A 2D sheet of pyrochroite H2MnO2 in No. 164 (1 layer thick) was studied in rev-vdW-DF2 (remark: not the ground state), where its net magnetic moment equals 1.00 μB/atom.
A (11-20)-oriented surface of Mg2CdZn2S5 in No. 160 (7.9 Å thick film) was studied in PET-OMat-S (machine-learned potential), where its surface energy equals 0.40 J/m2.
Within r2SCAN, InGa2AlO6 in R3 is found to have a lattice constant a of 5.070 Å and a lattice constant c of 13.64 Å.
Within PBE, Ni2GaAl2 in P3m1 (remark: doubtful: it includes the strain energy of another functional's geometry) is found to have a formation energy of -0.54 eV/atom.
A (110)-oriented surface of zinc blende ZnSe (10.0 Å thick film) was studied in PBE0@PBE, where its calculated smallest direct gap equals 3.530 eV. Experimentally, bulk ZnSe (F-43m) has a band gap of 2.58 eV (298 K, direct).
A (100)-oriented surface of PtNiGe2 in No. 31 (7.2 Å thick film) was studied in PBEsol, where its mean distance to the nearest neighbour equals 2.383 Å, its distance between the film's outermost nuclei equals 5.611 Å and its shortest distance between two atoms equals 2.306 Å.
In4AlP3As2 in R3m was studied in PET-OMat-S (machine-learned potential), where its lowest optical phonon at the zone centre (negative if imaginary) equals 34.08 cm⁻¹.
A (100)-oriented surface of SrCu2O3 in No. 65 (6.0 Å thick film) was studied in PBE, where its calculated band gap equals 0.00 eV.
Within LDA, a sheet of Nb4TeS3Se4 is found to have a calculated band gap of 0.00 eV.
A 2D sheet of GeTiO3 was studied in LDA, where its ionization energy equals 5.91 eV.
Within r²SCAN+D3(BJ), a 2D sheet of tetragonal copper(I) iodide (1 layer thick) is found to have a mean distance to the nearest neighbour of 2.646 Å, a height between the outermost atoms of 3.415 Å and a lattice constant a of 4.044 Å.
A (11-20)-oriented surface of VMoN2 in No. 187 (5.6 Å thick film) was studied in PBEsol, where its density of states within about 0.2 eV of the Fermi level equals 0.604 states/eV per atom.